Computed values

rev-vdW-DF2 gives dissociation of adsorbed cyclo[C(CHCHO)CHCHCHCH] into cyclo[C(CHCH)CHCHCHCH]* and O* on Rh(100) (remark: not checked against measurements) a ΔrE for separately adsorbed species of -0.01 eV.

RPBE//rev-vdW-DF2 gives the reaction of adsorbed Hf(NH₃)Br₃ to give adsorbed Hf(HBr)(NH₂)Br₂ on a slab of HfN(100) terminated by Hf/N (remark: this method puts whole depositions too far uphill; a structure isn't fully relaxed; a bond is so stretched that an adsorbate may be little more than its pieces) a ΔrE for separately adsorbed species of 1.24 eV.

RPBE//rev-vdW-DF2 gives the reaction Al(N(CH3)2)(CH3)2* → Al(N(CH3)2)(CH3)* + CH3* on Al-terminated D023-ZrAl3(110) (remark: this method puts whole depositions too far uphill) a ΔrE for separately adsorbed species of -0.26 eV.

optB88-vdW//rev-vdW-DF2 predicts that SiCl₂F₂(ads) → SiClF₂(ads) + Cl(ads) on NiSi(010) (Ni/Si termination, b < a < c) (remark: not checked against measurements) has a ΔrE for separately adsorbed species of -1.02 eV.

HSE06-D3(BJ)//r2SCAN+rVV10 gives the reaction O-H* + Ti(OEt)4 → O-Ti(OEt)3* + EtOH (first ligand exchange) on hydroxylated anatase TiO2(001), with 4.7 terminal OH per nm² (1.28 nm² cell) (remark: not checked against measurements; the path is probably at a poor site) a ΔE_rxn from the separated reactants to the adsorbed products, prior to desorption of -1.66 eV.

rev-vdW-DF2 gives the reaction cyclo[CH2CHCHCHCHCH]* → C6H6* + H* on Mo/Si-terminated tetragonal MoSi2(110) (remark: not checked against measurements) a ΔrE for separately adsorbed species of 0.17 eV.

r2SCAN+rVV10//rev-vdW-DF2 gives adsorbed SiH₄ reacting with adsorbed Cl to give adsorbed SiH₃ plus adsorbed HCl on the Si-terminated (110) surface of Mo₃Si precovered with 8.9 Cl per nm² (1.35 nm² cell) (remark: not checked against measurements; the layer rearranges into a higher form than its reference, and a lower one may exist) a ΔrE for separately adsorbed species of 0.45 eV.

r2SCAN+rVV10//rev-vdW-DF2 gives *Al(CH₂CHCH₂)I → *Al(CH₂CHCH₂) + *I on NiAl(100) (Al-terminated) (remark: this method puts whole depositions too far uphill) a ΔrE for separately adsorbed species of -0.50 eV.

r2SCAN+rVV10 gives the reaction Si-O + NH3 → Si-NH2 + H-O of one molecule with one Si-O bond in ZrSiO₄ with an amorphous structure (at one 1.64 Å bond picked as typical, with the attacked Si bonded to 4 O, and the leaving O to 1 Si and 2 Zr at angles of 113° and 132° to the bond) (remark: this method missed its lab check on reaction energies; a learned potential made the glass; other bonds change too; the search is unsure in glasses with a metal) a ΔrE relative to the infinitely separated molecule and glass, negative if exoergic of 1.08 eV.

r2SCAN+rVV10//rev-vdW-DF2 predicts that breakdown of RuO₃(OH) already adsorbed on Al/Ru-terminated RuAl(110) into RuO₃* and OH* (remark: this method puts whole depositions too far uphill; the slab's lower magnetic state isn't used) has a ΔrE for separately adsorbed species of -0.16 eV.

PBE0-D3(BJ) on r2SCAN+rVV10 geometries gives the reaction As-Se + H2 → As-H + H-Se of one molecule with one As-Se bond in As₂Se₃ with an amorphous structure (at one 2.42 Å bond picked as typical, with the attacked As bonded to 3 Se, and the leaving Se to 2 As at an angle of 91° to the bond) (remark: the same calculation in r2SCAN+rVV10 missed its lab check on reaction energies; a learned potential made the glass; the attacked bond doesn't fully break) a ΔrE relative to the infinitely separated molecule and glass, negative if exoergic of 1.03 eV.

RPBE//rev-vdW-DF2 gives the reaction N(CH3)3* → CH3N(CH2)CH3* + H* on Al-terminated Ni2Al3(10-11) (remark: not checked against measurements) a ΔrE for separately adsorbed species of -0.49 eV.

rev-vdW-DF2//r2SCAN+rVV10 gives the reaction SiH2Cl* → SiH2* + Cl* (decomposition of an adsorbed fragment; the group's Cl moves to a surface Si atom that is three or more bonds from its site, and its Si atom bonds to a surface Si atom that is two bonds from its site) at the two atoms of one dimer (Si-SiH2Cl and Si-Cl) on otherwise clean 2×1-reconstructed Si(001) under an in-plane strain of −1.5% (2.29 nm² cell) (remark: not checked against measurements; a state with two lone dangling bonds may have a lower, spin-polarized form; the reference surface relaxed to a lower form) an energy of reaction of -0.25 eV.

r2SCAN+rVV10 gives the reaction W-O + HF → W-F + H-O of one molecule with one W-O bond in WO₃ with an amorphous structure (at one 1.76 Å bond picked for a low product, with the attacked W bonded to 5 O, and the leaving O to 2 W at an angle of 126° to the bond) (remark: this method missed its lab check on reaction energies; a learned potential made the glass; its cells are open ones, with large voids; the search is unsure in glasses with a metal; the molecule falls apart with no barrier) a ΔrE relative to the infinitely separated molecule and glass, negative if exoergic of -1.43 eV.

rev-vdW-DF2//r2SCAN+rVV10 gives the reaction O-H* + Zr(NMe2)4 → O-Zr(NMe2)3* + HNMe2 (first ligand exchange) on hydroxylated β-Ga2O3(010), with 5.8 terminal OH and 5.8 bridging OH per nm² (1.37 nm² cell) (remark: not checked against measurements; a surface atom is also pulled from its site; other bonds change too) an energy change on going from the separated reactants to the separated products of -1.47 eV and a desorption energy of the gaseous product of 0.84 eV.

r2SCAN+rVV10//rev-vdW-DF2 gives the splitting of an adsorbed C₂H₂ molecule into 2 CH adspecies on Co/Si-terminated CoSi₂(110) (remark: not checked against measurements) a ΔrE for separately adsorbed species of 0.06 eV.

r2SCAN+rVV10//rev-vdW-DF2 gives the reaction Hf(CH3O)(MeCp)2* → Hf(MeCp)2* + CH3O* on Si-terminated HfSi(210) (axes b < c < a) (remark: this method puts whole depositions too far uphill) a ΔrE for separately adsorbed species of 1.00 eV.

rev-vdW-DF2 gives the C₂H₂* → CHC* + H* step on the (001) face of Al/Cu-terminated η2-CuAl, indexed with b < c < a (remark: not checked against measurements) a ΔrE for separately adsorbed species of 0.93 eV.

HSE06-D3(BJ)//r2SCAN+rVV10 gives the etch step (*O)3Si(CF3) + HF(g) + H2O(g) → (*O)3SiF + CHF3(g) + H2O(g) (HF replacing CF3, with H2O as the proton's relay) on hydroxylated α-cristobalite SiO₂(101) (4.9 OH/nm², single silanols) (1.63 nm² cell) (remark: not checked against measurements) a ΣE(isolated products) − ΣE(isolated reactants) of -1.80 eV.

rev-vdW-DF2 gives the Ir(CH₂CHCH₂) + O → Ir(CH₂CHCH) + OH reaction with all species adsorbed on Ir(100) (remark: this method puts whole depositions too far uphill) a ΔrE for separately adsorbed species of -0.31 eV.

PBE0-D3(BJ) on r2SCAN+rVV10 geometries gives the reaction Si-O + HBr → Si-Br + H-O of one molecule with one Si-O bond in fluorosilicate glass (SiOF) with 7% F (modelled as Si36F8O68) (lowest found in a search over such bonds) (remark: the same calculation in r2SCAN+rVV10 missed its lab check on reaction energies; the glass is a bond-switching model) a ΔrE relative to the infinitely separated molecule and glass, negative if exoergic of -0.22 eV.

RPBE//rev-vdW-DF2 gives Ta(NH)I₄(a) + H(a) → Ta(NH)I₃(a) + HI(a) on an ε-TaN(10-11) slab terminated by N atoms (remark: this method puts whole depositions too far uphill; a pose with a barely broken bond is lower) a ΔrE for separately adsorbed species of 1.80 eV.

optB88-vdW//rev-vdW-DF2 gives the reaction SiH2I2* → SiHI2* + H* on Si/Ti-terminated C54-TiSi2(131) (axes a < b < c) (remark: not checked against measurements; an adsorbate has partly split) a ΔrE for separately adsorbed species of -0.48 eV.

r2SCAN+rVV10//rev-vdW-DF2 gives the surface reaction Ti(CH₃)Cl₃* + H* → TiCl₃* + CH₄* on the Al-terminated Al₃Ti(110) surface (remark: this method puts whole depositions too far uphill; may include the slab's own magnetism) a ΔrE for separately adsorbed species of -0.18 eV.

RPBE//r2SCAN+rVV10 gives the reaction MoO2Cl2 → MoO2Cl* + Cl* (dissociative adsorption) on (110) face of molybdenum with 0.5 monolayer of atomic oxygen in a (2×1) superstructure on threefold-coordinated hollow sites (1.12 nm² cell) (remark: not checked against measurements; other bonds change too; the path was followed in a higher electronic state) an overall reaction energy, from the separated reactants to the product of -0.07 eV.

RPBE//rev-vdW-DF2 predicts that the reaction Cu(C2H5)* + H* → Cu* + C2H6* on Al/Cu-terminated θ-CuAl2(101) (remark: this method puts whole depositions too far uphill) has a ΔrE for separately adsorbed species of -0.76 eV.

r2SCAN+rVV10 predicts that the reaction O-H* + (O)2WF4* → (O)3WF3* + HF (later ligand exchange; following O-H* + WF6 → O-WF5* + HF and then O-H* + O-WF5* → (O)2WF4* + HF; the grafted W is bonded to two O and one OH of the surface) on hydroxylated α-Al₂O₃(0001) surface with 15.3 nm⁻² of bridging OH (1.37 nm² cell) (remark: not checked against measurements) has an energy of reaction including desorption of the gaseous product of 1.06 eV, an E_rxn to the separated products, at the best site found of 0.94 eV, an E_adsorbed products − E_reactants, before desorption of 0.51 eV and a desorption energy of the gas-phase product of 0.55 eV.

RPBE//rev-vdW-DF2 predicts that the reaction CH3Br* → CH3* + Br* on Si-terminated Mo5Si3(110) (remark: not checked against measurements) has a ΔrE for separately adsorbed species of -1.68 eV.

HSE06-D3(BJ)//r2SCAN+rVV10 gives the reaction O-H* + Si2Cl6 → O-Si(SiCl3)Cl2* + HCl (first ligand exchange; SiCl3 = trichlorosilyl) on hydroxylated MgO(111), with 13.1 bridging OH per nm² (0.91 nm² cell) (remark: not checked against measurements) a final-state energy with the by-product desorbed, referenced to the isolated reactants of -1.58 eV, an energy of the adsorbed products relative to the separated reactants, prior to desorption of -1.89 eV and a desorption energy of the gas-phase product of 0.31 eV.

RPBE//rev-vdW-DF2 predicts that the dissociation of adsorbed CH₃OH into adsorbed CH₃O and H on Ru(0001) with 1.9 preadsorbed Cp ligands per nm² (1.59 nm² cell) (remark: not checked against measurements) has a ΔrE for separately adsorbed species of -0.49 eV.

r2SCAN+rVV10 predicts that the etch step (*Ge)(*Si)(*SiI)GeI → (*Ge)(*Si)GeI2 + *Si (I moving from its neighbour; once the site has reacted with 1 I2) on Si₀.₅Ge₀.₅(100) p(2×2), clean, with buckled (asymmetric) dimers (1.22 nm² cell) (remark: not checked against measurements; one random arrangement of the alloy; other bonds change too; the product isn't quite the equation's) has a reaction energy of 0.34 eV.

rev-vdW-DF2 predicts that the reaction H2* → 2 H* on Si-terminated PtSi(011) (axes b < a < c) precovered with 6.3 Cl per nm² (1.58 nm² cell) (remark: not checked against measurements; the surface itself rearranges) has a ΔrE for separately adsorbed species of -0.03 eV.